Calculated properties

C16H32In2N4 (space group P-1, #2); r²SCAN+rVV10; hole mass (at 6° from b): 1.5 m_e; hole mass (at 7° from the normal to the bc plane): 2.5 m_e
RaHAt (space group P4/nmm, #129); r²SCAN+rVV10; hole mass (in the ab plane): 0.99 m_e; hole mass (along c): 0.44 m_e
CaIrO3-type Al2O3 (space group Cmcm, #63); r²SCAN; hole mass (along c): 0.48 m_e; hole mass (along b): 3.6 m_e; hole mass (along a): 5.9 m_e
K2AgCdBr5 (space group Cmc21); r²SCAN+rVV10; hole mass (along a): 1.8 m_e; hole mass (along c): 4.7 m_e; hole mass (along b): 41 m_e
NiSnBr6 (space group P-31c, #163); r²SCAN+U+rVV10; hole mass (in the ab plane): 2.5 m_e; hole mass (along c): 32 m_e
GaSnON (space group Pca2_1, #29); r²SCAN+rVV10; hole mass (along b): 0.30 m_e; hole mass (along a): 2.3 m_e; hole mass (along c): 2.9 m_e
K2TcO4 (space group C2/m, #12); r²SCAN; hole mass (along a): 14 m_e; hole mass (along b): 48 m_e
PbPdSi(P2O7)2 (space group P21/m); r²SCAN; hole mass (at 3° from a): 1.6 m_e; hole mass (at 3° from the normal to the ab plane): 25 m_e
MgMn5Br12 (space group C2/m, #12); r²SCAN+U+rVV10; hole mass (along a): 1.6 m_e; hole mass (along b): 1.6 m_e
KNa2CuF8 (space group P-1, #2); r²SCAN; hole mass (along b): 7.2 m_e; hole mass (at 19° from the normal to the ab plane): 40 m_e
Rb2NiCl5 (space group I4mm, #107); r²SCAN+U+rVV10; hole mass (in the ab plane): 2.5 m_e; hole mass (along c): 1.7 m_e
FrK4Cl5 (space group Immm, #71); r²SCAN+rVV10; hole mass (along b): 0.33 m_e
Rb3USn2S6 (space group C2/m, #12); r²SCAN+rVV10; hole mass (along a): 0.63 m_e; hole mass (along b): 0.68 m_e
C14H11KO4 (space group C2/c, #15); r²SCAN+rVV10; hole mass (along b): 0.89 m_e
Tl2HfBr6 (space group R-3, #148); r²SCAN+rVV10; hole mass (in the ab plane): 1.6 m_e; hole mass (along c): 4.3 m_e
RbNpCl4 (space group C2/c, #15); r²SCAN+rVV10; hole mass (along c): 0.31 m_e
FrKHfO3 (space group Cmcm, #63); r²SCAN; hole mass (along c): 0.84 m_e; hole mass (along b): 11 m_e; hole mass (along a): 12 m_e
C16H15NO3S2 (space group P-1, #2); r²SCAN+rVV10; hole mass (along a): 2.7 m_e
PbV(PO4)2 (space group C2/m); r²SCAN+U; hole mass (along b): 4.0 m_e; hole mass (at 6° from c): 8.8 m_e
CaH4As2O8 (space group P-1); r²SCAN; hole mass (at 6° from [1−10]): 7.7 m_e; hole mass (at 26° from [110]): 16 m_e; hole mass (at 8° from c): 20 m_e
SrUO2(TeO3)2 (space group C2/m); r²SCAN+rVV10; hole mass (at 2° from a): 1.1 m_e; hole mass (at 2° from the normal to the ab plane): 4.5 m_e; hole mass (along b): 5.0 m_e
C20H20I3N4O2Re (space group P-1, #2); r²SCAN+rVV10; hole mass (along c): 2.3 m_e; hole mass (at 19° from b): 18 m_e
Tl3Mn2Br3Cl4 (space group Immm, #71); r²SCAN+U+rVV10; hole mass (along c): 1.1 m_e; hole mass (along b): 4.4 m_e; hole mass (along a): 10 m_e
RbTaB2O6 (space group Pmn21); r²SCAN; hole mass (along c): 1.8 m_e; hole mass (along a): 2.9 m_e; hole mass (along b): 3.4 m_e
Ba2ScAlO5 (space group Cm); r²SCAN; hole mass (along b): 1.1 m_e
Sr2CdCl6 (space group P2_1/c, #14); r²SCAN+rVV10; hole mass (at 6° from the normal to the ab plane): 1.9 m_e; hole mass (along b): 10 m_e; hole mass (at 6° from a): 12 m_e
Pb2VO2(SeO3)2Cl (space group P21); r²SCAN; hole mass (along b): 2.6 m_e; hole mass (at 2° from a): 3.7 m_e; hole mass (at 2° from the normal to the ab plane): 21 m_e
Rb5Br2Cl3 (space group C2/m, #12); r²SCAN+rVV10; hole mass (along b): 1.5 m_e; hole mass (along a): 6.5 m_e; hole mass (normal to the ab plane): 23 m_e
Na2PbO2 (space group Pbcn, #60); r²SCAN; hole mass (along a): 1.7 m_e; hole mass (along c): 5.6 m_e; hole mass (along b): 8.1 m_e
BaAgSeBr (space group R-3m, #166); r²SCAN+rVV10; hole mass (in the ab plane): 1.6 m_e; hole mass (along c): 16 m_e
Ba2SeS6 (space group P-1, #2); r²SCAN+rVV10; hole mass (along c): 1.2 m_e; hole mass (at 14° from [110]): 1.9 m_e; hole mass (at 13° from [1−10]): 16 m_e
Cs3Pr(PO4)2 (space group P-3m1); r²SCAN; hole mass (in the ab plane): 11 m_e; hole mass (along c): 7.1 m_e